We ran DFT (r2SCAN) on Lu-doped wurtzite Al<sub>0.67</sub>Sc<sub>0.33</sub>N with Lu on 16.7% of cation sites (zero external stress, single Al<sub>24</sub>Sc<sub>16</sub>Lu<sub>8</sub>N<sub>48</sub> SQS cell, concerted ferroelectric switching via layered hexagonal geometry) (remark: not checked against measurements) and found that its polarization reversal barrier is 74.5 meV per formula unit, its energy of the switched state referenced to the as-built state, dopants staying on the same sites is -0.2 meV per formula unit and its P<sub>sp</sub> (half the switching charge along c) is 91.8 μC/cm2.
We ran r²SCAN-D4//ωB97X-D3(BJ) on the gas-phase dissociation CoMe(CO) → Co(CO) + CH3 (remark: not checked against measurements) and found that its BDE(0 K) is 2.62 eV.
We ran ωB97M-V//ωB97X-D3(BJ) on the gas-phase dissociation Nb(NtBu)(OH)⁺ → Nb(NtBu) + OH⁺ (remark: not checked against measurements) and found that its energy of dissociation at 0 K is 11.58 eV.
When the Σ37 (750)[001] symmetric tilt grain boundary in fcc Rh is calculated with DFT (r2SCAN), the radius of the largest interstitial hole, to the nearest nucleus is 2.13 angstrom.
We ran r²SCAN with semicore states on a Zn atom (bonded to 4 O at 1.93 to 2.09 Å) in amorphous In-Zn oxide (In:Zn = 2:1) (defect-free, quenched sample 1) (remark: such values missed their lab check; a learned potential made the glass) and found that its QCC C_Q for Zn-67 is -22.4 MHz.
We ran LAK + Boltzmann transport with a constant mean free path on LaIr2Si2 [I4/mmm] (r2SCAN structure) (remark: the same calculation in r2SCAN missed its lab check; so anisotropic that a polycrystal's value can lie far from the mean) and found that its Hall carrier concentration n<sub>H</sub> at 295 K (from the magnitude of the mean R<sub>H</sub>) is 2.06 ×10²² cm⁻³ and its Hall mobility μ<sub>H</sub> at 295 K per nanometer of mean free path is 1.60 cm2/V·s.
When an interstitial Rh atom in a-SiC:H with 42% H (q = +3, midgap Fermi level, mean over the most stable site in each supercell) is calculated with HSE06 on r²SCAN geometries (remark: not checked against measurements; the glass is a bond-switching model), the solution energy relative to a free rhodium atom is 0.80 eV.
When the ligand-exchange pathway from AlH(CH<sub>3</sub>)<sub>2</sub> + SiH<sub>2</sub>I<sub>2</sub> to Al(CH<sub>3</sub>)<sub>2</sub>I + SiH<sub>3</sub>I in the gas phase is calculated with PW6B95-D3(BJ)//ωB97X-D3(BJ) (remark: not checked against measurements), the ΔH<sub>r</sub>(T = 298 K) is -82.5 kJ/mol.
We ran r²SCAN+rVV10 on a free-standing (112) slab of tetragonal (P42/nmc) ZrO<sub>2</sub> with 8 cation layers (hkl for a 3.6 × 3.6 × 5.2 Å cell, adsorbate-free, in-plane cell optimized, areas quoted as cleaved) (remark: not checked against measurements; the film left that phase as it relaxed, and what it became depends on the search) and found that its mean bond distance from surface O to its 2 nearest-neighbor cations is 2.02 angstrom, its avg. Bader charge of surface O (CN = 2) is -1.24 e, its mean bond distance from surface O to its 3 nearest-neighbor cations is 2.13 angstrom and its avg. Bader charge of surface O (CN = 3) is -1.31 e.
When AlMe3 adsorbed on fluorinated anatase TiO2(001), with 4.7 terminal F per nm² (adsorbed without dissociation, 0.78/nm²) is calculated with HSE06-D3//r²SCAN+rVV10 (remark: not checked against measurements; the real surface's reconstruction is left out; counts from the monomer, though the vapour can be largely dimers; at best metastable, as a reacted form is lower in r2SCAN+rVV10), the E<sub>ad</sub> (negative values indicate attraction to the surface) is -1.43 eV.
When the etch step (*Si)2(*SiH)Si(NH2) + HF(g) + H2O(g) → (*Si)(*SiH)SiF(NH2) + *SiH + H2O(g) (HF breaking the Si-Si back bond, with H2O as the proton's relay) on silicon (100)-(2×1) surface whose dimers each carry one NH<sub>2</sub> and one H, with NH<sub>2</sub> always on the same side of the row (cell area 1.18 nm²) is calculated with r²SCAN+rVV10 (remark: its k-points omit Γ, so the gap may be too wide), the position of the slab's lowest empty electronic level after the step and loss of any gaseous product (vacuum level set to zero) is -2.94 eV.
When an individual molybdenum adatom on a two-monolayer pseudomorphic ruthenium film on Ir(111) is calculated with RPBE (remark: not checked against measurements; the added element's arrangement is assumed), the lowest hopping diffusion barrier is 0.534 eV.
We ran RPBE//rev-vdW-DF2 on SiH<sub>2</sub>F on Si-terminated CoSi<sub>2</sub>(111) (remark: the same calculation in rev-vdW-DF2 missed its lab check) and found that its formation energy w.r.t. HF(g) + SiH<sub>4</sub>(g) + H<sub>2</sub>(g) is -1.43 eV.
We ran optB88-vdW//rev-vdW-DF2 on RuCl2(CO)2* dissociation into RuCl2(CO)* and CO* on Cl-precovered Ru(0001) (5.9 Cl/nm²) (1.02 nm² cell) (remark: the same calculation in rev-vdW-DF2 missed its lab check on clean surfaces' barriers; the barrier may be too high, as the path starts above the reactants' lowest state; the saddle has no imaginary mode on a rigid slab; the barrier may be too low, as DFT didn't follow the whole path; an earlier saddle may be higher) and found that its reaction barrier measured from the adsorbed reactant is 1.18 eV and its ΔΔE_TS (covered − clean, each vs. gas phase) is 2.90 eV.
When polar orthorhombic (Pca21) Hf<sub>0.5</sub>Zr<sub>0.5</sub>O<sub>2</sub> with Sb on 12.5% of the cation sites and compensating vacancies on 3.12% of the O sites (fully relaxed at zero stress, one Hf<sub>14</sub>Zr<sub>14</sub>Sb<sub>4</sub>O<sub>62</sub> special quasirandom structure, uniform switching path that exchanges the polar and spacer layers) is calculated with DFT (PBEsol) (remark: the same calculation in r2SCAN+rVV10 missed its lab check; real films switch at far lower fields), the intrinsic coercive field from the maximum slope of the switching path, forward is 10.1 MV/cm and the intrinsic switching field from the maximum slope of the energy path, backward is 3.5 MV/cm.
We ran HSE06 ΔSCF on r²SCAN+rVV10 geometries on an O atom (bonded to H and C, and to Si of the surface) of intact adsorbed MeOH on amorphous SiO<sub>2</sub> after drying, with 1.4 free OH/nm² and exposed, strained Si centers (adsorbate coverage of 0.69 per nm²) (remark: not checked against measurements; one small patch, and a learned potential made the glass; the surface is metastable, as it has a lower form) and found that its O 1s core-level shift relative to O bonded to H and C in gas-phase methanol is 2.44 eV.